Sc1 Si8 Y7 (#12), far pair by DFT (r2SCAN) -> d<sub>min</sub>(Sc–Sc) 5.466 Å